## NiB4O7 in Cmcm
DD-r2SCANH results
remark: doubtful
theoretical widest gap near the Fermi level: 6.636 eV

## enargite-type copper(I) tetrathiophosphate
r2SCAN+D3(BJ)-ATM results
theoretical widest gap near the Fermi level: 1.411 eV
theoretical gap between filled and empty levels: 1.411 eV

## ZrS3 (zirconium trisulphide) in P21/m, Mn_{S} (site 1 of 3), 1 of 24 replaced
AK13 results
remark: doubtful: the moment doesn't fit the electron count, so bands are partly filled on this k-mesh
theoretical widest gap near the Fermi level: 0.261 eV
theoretical gap between filled and empty levels: 0.000 eV
expt.: undoped ZrS3 (monoclinic, P21/m): optical gap 2.17 eV (single crystal, optical transmission)

## HfGeO4 in C2/c
mBJ results
theoretical widest gap near the Fermi level: 6.243 eV
theoretical gap between filled and empty levels: 6.243 eV